Calculations on CO adlayer on the Co/Si-terminated CoSi2(110) surface (surface cell area 1.21 nm²) with rev-vdW-DF2 yield a surface work function at 0.8 adsorbates/nm² of 5.25 eV, a mean Bader charge per adsorbate at 0.8 per nm² of -0.22 e, a surface work function at 3.3 adsorbates/nm² of 5.62 eV, a mean Bader charge per adsorbate at 3.3 per nm² of -0.21 e, a surface work function at 4.9 adsorbates/nm² of 5.82 eV and a mean Bader charge per adsorbate at 4.9 per nm² of -0.21 e.

With rev-vdW-DF2, we obtain for MoO(EtCp) adsorbed on Mo(110) a Mo–O bond length in the adsorbate of 2.07 angstrom.

Calculations on an isolated pair of neutral Co and Tl atoms (lowest electronic state found, relative to the separate atoms) with scalar-relativistic LDA (remark: not checked against measurements) yield an interaction potential at an internuclear distance of 0.8 Å of 463.1 eV and an interaction potential at an internuclear distance of 0.9 Å of 283.5 eV.

With transition-state theory on r2SCAN+rVV10, we obtain for the etch step *Co + *Cl → CoCl(g) (the Co is an adatom, and takes Cl from the terrace) on Co(0001) with 1.2 Cl/nm² on the terrace (0.84 nm² surface cell) (remark: not checked against measurements; the products lie above the transition state) a decimal logarithm of the rate constant for surmounting the barrier (s⁻¹) at T = 25 °C of 8.2, a decimal logarithm of the rate constant for surmounting the barrier (s⁻¹) at T = 250 °C of 10.2 and a decimal logarithm of the rate constant for surmounting the barrier (s⁻¹) at T = 600 °C of 11.3.